Calculated properties

crystal; space group; system; theory; result
SrAg2Te2; P-3m1; -; WC; electron effective mass m* 0.09 m₀
K2CdCl2Br2; I4/mmm; on the lattice of Rb2CdCl2Br2; SOGGA; "lowest ω_opt(Γ) (< 0 if imaginary) 28.03 cm⁻¹; average ε∞ 3.018; long-wavelength refractive index n∞ averaged over polarisation directions 1.737; signed birefringence (nε − nω) 0.000"